NbPdCu4 in F-43m, neutral B interstitial, 24-atom cell, from the pure elements by DFT-HSE06 (remark: doubtful: it includes the strain energy of another functional's geometry) → ΔEf 1.5 eV
Ge2Bi2S2Te3 in R3m, neutral S on the Te site (next to 6 Bi), 36-atom supercell, elemental reference states by rVV10 → ΔEf -0.5 eV
AlPSiS, neutral S on the P site in a sheet, 48-atom supercell, elemental reference states by DFT-r2SCAN (remark: doubtful: the cell's symmetry or starting geometry may have kept it from a lower structure) → ΔEf 0.6 eV
RuFe2Al3 in P4/mmm, neutral Ru on the Al site (8-fold site), 24-atom supercell, elemental reference states by SevenNet-l3i5 (machine-learned potential) (remark: doubtful: it relaxed to a cell whose proportions differ from the given one's by over 8%) → ΔEf 1.5 eV
SnGe2Si3N8 in R3m, neutral Si vacancy, 28-atom cell, from the pure elements by DFT (LDA) (remark: doubtful: it includes the strain energy of another functional's geometry) → ΔEf 10.0 eV
Ge7SiC4 in P3m1, neutral Si-on-Ge antisite (site 5 of 7), 36-atom cell, from the pure elements by DFT-PBEsol → ΔEf -0.6 eV
Hf4GeSi in I422, neutral Hf vacancy, 24-atom cell, from the pure elements by TPSS (remark: doubtful: it includes the strain energy of another functional's geometry) → ΔEf 4.6 eV
Pt9Cu2In in P4/mmm, neutral Pt monovacancy (site 1 of 4), 24-atom supercell, elemental reference states by DFT-r2SCAN → ΔEf 0.8 eV